DFT results

When the initial uptake of bis(cyclopentadienyl)dimethylhafnium with no inhibitor on amorphous WO3 surface (4.1 OH nm⁻²) representing the native oxide on W compared with the amorphous SiO2 surface (4.1 OH nm⁻²) (10 Pa precursor partial pressure) is calculated with transition-state theory on rev-vdW-DF2//r²SCAN+rVV10 (no better than guessing on published processes) (remark: this method missed its lab check on sticking probabilities; first steps on ideal surfaces, not a film's selectivity; one patch of a glass that a learned potential made; the slab has a lower form; this approach missed its lab check on selectivity), the log₁₀ of the uptake-rate ratio of oxidized W to SiO2 at 150 °C is 0.0, the log₁₀ of the uptake-rate ratio of oxidized W to SiO2 at 250 °C is -0.1 and the log₁₀ of the uptake-rate ratio of oxidized W to SiO2 at 350 °C is -0.2.